DFT results

Calculations on carbon incorporated on the oxygen sublattice (C_O) in low quartz (silica) (in the q = -2 charge state) with r²SCAN (remark: such values missed their lab check) yield an O 1s EB(defective) − EB(pristine) in the initial-state picture for an atom 3.9 Å from the defect centre of -1.77 eV, an O 1s EB(defective) − EB(pristine) in the initial-state picture for an atom 4.3 Å from the defect centre of -1.71 eV and an O 1s EB(defective) − EB(pristine) in the initial-state picture for an atom 4.4 Å from the defect centre of -1.59 eV.